AlGa5P6 (Cm), (010) surface, 5.8 Å film | PBE | ionization potential: 5.52 eV
MoSe2, two-dimensional crystal | PBEsol | ionization potential: 5.36 eV
Rb2CaHfSe4 (C2/m, No. 12), (010) surface plane, 4.0 Å slab | PBEsol | ionization potential: 5.06 eV
Mg2H2O3 (P-3m1, No. 164), two-dimensional crystal, 3L | PBE0@PBE | ionization potential: 5.53 eV